[HSE06 hybrid DFT] bixbyite indium sesquioxide, Se(O) defect, +4 charge state, Se relaxes to an interstitial-like position next to the vacated site: interatomic distance from Se to its 3rd nearest In among the neighbours of Se and of its original site = 3.53 Å, Se–In stretching force constant for the 3rd nearest In among the neighbors of Se and of its initial site = 0.9 eV/Å², Se–In distance (4th nearest In among the neighbors of Se and of its original site) = 3.84 Å, Se–In bond-stretching force constant (4th closest In atom among the neighbours of Se and of its original site) = 0.7 eV/Å²